PBE run on cubic Mn2Ta2O7 (Fd-3m), (001) plane strained biaxially by +0.8% (remark: not the ground state) finished: hole mass (harmonic mean over directions) = 1.939 m_e, largest spin moment on one atom = 4.553 μB, energy relative to the unstrained cell = 1.260 meV/atom, mean in-plane stress, positive in tension = 2.276 GPa
LDA run on ordered Sn0.5Ge0.5Te, ultrathin sheet finished: hole mass (harmonic mean over directions) = 0.081 m_e
PBE run on hexagonal Na2OsO4 (P-62m), (0001) plane strained biaxially by -3.6% (remark: doubtful: the gap is so narrow that the bands may be inverted) finished: hole mass (harmonic mean over directions) = 1.400 m_e
optB88-vdW run on tetragonal CaO2 (calcium peroxide) (I4/mmm) (remark: doubtful) finished: hole mass (harmonic mean over directions) = 1.934 m_e
AM05 run on Pb2SnO4 (P42/mbc), at 2 GPa (remark: doubtful) finished: hole mass (harmonic mean over directions) = 1.217 m_e
LAK run on tetragonal ordered Ba0.5Sr0.5WO4 (I-4) finished: hole mass (harmonic mean over directions) = 2.748 m_e
r2SCAN+D4 run on SrCaC2O6 (Pmc21), +2.25% biaxial strain in the (001) plane, other dimensions held (remark: doubtful) finished: hole mass (harmonic mean over directions) = 4.064 m_e
PBEsol+U run on orthorhombic KLaTi2O6 (Amm2), strained +1.12% in shear between [100] and [001] (remark: doubtful) finished: hole mass (harmonic mean over directions) = 1.226 m_e
WC run on 3C-silicon carbide (F-43m), uniaxially strained by +0.75% along [110] finished: hole mass (harmonic mean over directions) = 0.483 m_e [lab value: unstrained SiC (3C, F-43m): hole mass = 0.45 m_e]
r2SCAN+D3(BJ) run on SnCdSe2, ultrathin sheet, uniaxially strained by +1.5% along a shortest lattice vector finished: hole mass (harmonic mean over directions) = 0.691 m_e, energy relative to the unstrained cell = 1.056 meV/atom, uniaxial stress, positive in tension = 0.434 N/m
LDA run on cubic cesium cadmium bromide, cell parameters taken from CsGeBr3 (remark: doubtful) finished: hole mass (harmonic mean over directions) = 0.433 m_e
PBE run on triclinic Li2ZnTiH8 (P-1), uniaxially strained by +1.5% along [001] finished: hole mass (harmonic mean over directions) = 1.235 m_e
PBEsol run on monoclinic AuBiCl4 (C2/m) (remark: doubtful) finished: hole mass (harmonic mean over directions) = 1.721 m_e
r2SCAN run on rhombohedral gallium fluoride (remark: doubtful: two programs disagree under PBEsol) finished: hole mass (harmonic mean over directions) = 4.589 m_e
TPSS run on monoclinic ordered Sn0.5Ge1.5SiN4 (Pm) (remark: doubtful) finished: hole mass (harmonic mean over directions) = 1.579 m_e
PBE run on monoclinic LuAlTa2O8 (P2) finished: hole mass (harmonic mean over directions) = 1.928 m_e
LDA run on Ba2AlNbO6 (P4/mmm) (remark: doubtful) finished: hole mass (harmonic mean over directions) = 1.373 m_e
PBEsol run on 2H-gallium phosphide, (10-10) plane strained biaxially by -0.8% finished: hole mass (harmonic mean over directions) = 0.253 m_e, energy relative to the unstrained cell = 1.588 meV/atom, mean in-plane stress, positive in tension = -1.486 GPa [lab value: unstrained GaP (phase not stated): hole mass = 0.6 m_e (4 K)]
r2SCAN run on NaCl (sodium chloride) finished: hole mass (harmonic mean over directions) = 1.328 m_e, melting point = 1055 K [lab value: melting point = 800 °C, or 1073 K (approximate, rounded value)]
LDA run on hexagonal Cs2Se (cesium selenide) (P6_3/mmc) (remark: doubtful) finished: hole mass (harmonic mean over directions) = 0.746 m_e
vdW-DF-cx+U run on Mg6SSe5 (Cm) finished: hole mass (harmonic mean over directions) = 0.601 m_e
PBE run on perovskite strontium stannate (Pnma) finished: hole mass (harmonic mean over directions) = 2.018 m_e
r2SCAN+D4 run on rhombohedral Ag3AsSe3 (R3c), (0001) plane strained biaxially by -1% finished: hole mass (harmonic mean over directions) = 0.506 m_e
PBEsol run on Sr2HfTiO6 (P4/mmm), at 12 GPa (remark: doubtful) finished: hole mass (harmonic mean over directions) = 1.186 m_e
PBE+D3(BJ) run on H2CdGeO4 (Pm), -1% biaxial strain in the (001) plane finished: hole mass (harmonic mean over directions) = 1.490 m_e
PBEsol run on rhombohedral K6NbAsSe8 (R3) finished: hole mass (harmonic mean over directions) = 1.220 m_e
WC run on orthorhombic TlCdI3 (thallium cadmium triiodide) (Cmcm) finished: hole mass (harmonic mean over directions) = 0.712 m_e
PBE run on rhombohedral ScBiAl2O6 (R32) finished: hole mass (harmonic mean over directions) = 1.225 m_e
LDA run on GeSi5N8 (I-4), +2% biaxial strain in the (110) plane (remark: doubtful) finished: hole mass (harmonic mean over directions) = 1.325 m_e
PBEsol run on rhombohedral CdSnO3 (cadmium metastannate) (R32), under biaxial strain of +3% in the (0001) plane, other dimensions fixed (remark: doubtful: the gap is so narrow that the bands may be inverted) finished: hole mass (harmonic mean over directions) = 2.079 m_e
AM05 run on monoclinic ordered In0.5Ga0.25Al0.25N (Cm) finished: hole mass (harmonic mean over directions) = 0.250 m_e
PBEsol run on tetragonal ordered Hf0.5Zr0.5GeO4 (I-4), (001) plane strained biaxially by +0.75% (remark: doubtful) finished: hole mass (harmonic mean over directions) = 4.535 m_e